crystal, symmetry, system, method, remark, result, experiment
MoSeTe, -, "point defect Bi_Te in a sheet, 1 in 12", r2SCAN+D3(BJ), -, total spin moment m_s of the cell 1 μ_B; maximum spin magnetic moment on a single atom 0.279 μ_B, -
tetragonal Zr2TiGeO8, I-4, -, HSE06, -, theoretical largest gap near E_F 4.995 eV; theoretical gap between the highest occupied and lowest unoccupied levels 4.995 eV, -
monoclinic Sn3Si3C4Ge2, Cm, "neutral point defect V_Sn (next to 4 C), 36-atom cell, from the pure elements", PET-MAD-S 1.6 (machine-learned potential), -, defect formation energy 2.49 eV, -
Ba2Pt8As, Cm, -, HSE03, -, average DOS within approximately ±0.4 eV of the Fermi level 0.399 states/eV per atom, -
PdAgS4, P2/c, -, vdW-DF-cx, -, average DOS within approximately ±0.4 eV of the Fermi level 0.516 states/eV per atom, -
tetragonal GaAlSb2, P-4m2, "point defect Sn_Ga (site 1 of 2), 1 in 6", r2SCAN, -, a-axis length 4.390 angstrom; c lattice constant 18.64 angstrom; mean dopant-site bond length (CN = 4) 2.864 angstrom; lattice volume change on a per-atom basis 2.658 %, -
MnP-type WP(110), Pnma, 7.0 Å film, HSE06, -, average DOS within approximately ±0.2 eV of the Fermi level 0.338 states/eV per atom, -
rhombohedral SnGe3Se3Te(11-20), R3m, 8.1 Å film, HSE06, -, ionisation energy 5.18 eV, -
monoclinic VMoAs4(010), Cm, 9.8 Å film, r2SCAN, -, ⟨d_NN⟩ 2.504 angstrom; slab thickness between the outermost nuclei 8.614 angstrom; shortest interatomic distance d_min 2.398 angstrom, -
tetragonal Zn2OS(110), I-42d, 8.7 Å film, optB86b-vdW, -, electron affinity χ 4.44 eV, -
orthorhombic SrPtAuAl5(100), Imm2, 4.1 Å film, r2SCAN, -, ⟨d_NN⟩ 2.568 angstrom; slab thickness between the outermost nuclei 2.454 angstrom; shortest interatomic distance d_min 2.423 angstrom, -
monoclinic MgZn3O4, Cc, "neutral point defect V_Zn (site 2 of 3), 32-atom cell", PBEsol, -, total spin moment m_s of the cell 1.911 μ_B; maximum spin magnetic moment on a single atom 0.333 μ_B, -
B2 DyCd(110), -, 5.3 Å film, PBEsol, -, surface energy per unit area 0.83 J/m2, -
hexagonal AuIn(10-10), P63/mmc, 3.7 Å film, r2SCAN+SOC, doubtful, average DOS within approximately ±0.2 eV of the Fermi level 0.437 states/eV per atom, -
Hf5Co2Sb, Fmmm, "neutral Hf-on-Co antisite, 32-atom cell", PBEsol, doubtful: it relaxed to a cell whose proportions differ from the given one's by over 8%, average DOS within approximately ±0.4 eV of the Fermi level 1.007 states/eV per atom, -
YScAgCu, P4mm, "(110) surface, 11.9 Å film", LDA, doubtful: it includes the strain energy of another functional's geometry, surface energy per unit area 1.27 J/m2, -
FrScSe2, P63/mmc, "(11-20) surface, 8.0 Å film", HSE06, -, "theoretical direct gap E_g,dir 2.783 eV", -
tetragonal SrIrBN(100), P4/nmm, 16.9 Å film, rMS-RPBEl, -, work function φ 3.42 eV, -
hexagonal SrAuBi(11-20), P63mc, 4.8 Å film, HSEsol+SOC, -, electron affinity χ 3.03 eV, -
tetragonal Sr3SiO5, P4/ncc, "point defect Ca_Sr (6-fold site), 1 in 12", DD-RSH-CAM, -, theoretical largest gap near E_F 7.361 eV; theoretical gap between the highest occupied and lowest unoccupied levels 7.361 eV, -
hexagonal SrNi2Zn3, P6/mmm, -, r2SCAN-L, -, average DOS within approximately ±0.4 eV of the Fermi level 0.505 states/eV per atom, -
monoclinic Ga2Al3N5(010), C2/m, 8.2 Å film, PBEsol, -, surface energy per unit area 1.32 J/m2, -
monoclinic ScAu8Ga2(001), C2/m, 13.0 Å film, PBEsol, -, work function φ 4.43 eV, -
monoclinic Ca3Al2P4, C2/c, "point defect Ga_Al, 1 in 8", DSH, -, theoretical largest gap near E_F 2.145 eV; theoretical gap between the highest occupied and lowest unoccupied levels 2.145 eV, -
tetragonal Sr4PtAg, P4/mmm, -, r2SCAN, -, a-axis length 5.338 angstrom; c lattice constant 7.631 angstrom, -
Sc2Au3Ag, P4mm, -, PBEsol, -, formation enthalpy -0.74 eV atom⁻¹, -
tetragonal WO3, P4/nmm, "point defect Fe_W, 25% Fe", DD-RSH-CAM, doubtful, theoretical largest gap near E_F 0.735 eV; theoretical gap between the highest occupied and lowest unoccupied levels 0.735 eV, undoped WO3 (P21/c): band gap 2.6 eV
monoclinic TaWS2Se2, Cm, -, r2SCAN+SOC, -, average DOS within approximately ±0.2 eV of the Fermi level 0.410 states/eV per atom, -
trigonal Sr2YS3(10-10), P-3m1, 10.5 Å film, r2SCAN, -, work function φ 3.19 eV, -
trigonal Zn2STe, P3m1, "point defect Sb_Zn (site 1 of 8), 1 in 24", N12, "doubtful: the moment doesn't fit the electron count, so bands are partly filled on this k-mesh", total spin moment m_s of the cell 0.500 μ_B; maximum spin magnetic moment on a single atom 0.094 μ_B, -
cubic W3Au, Fm-3m, -, EAM (force field), doubtful: the cell and its end members may not have kept one structure, mixing energy relative to W and Au in the Im-3m structure 472.2 meV/atom, -
cubic Pd, Fm-3m, "point defect Li_Pd, 1 in 27", PBEsol, -, average DOS within approximately ±0.4 eV of the Fermi level 1.572 states/eV per atom, -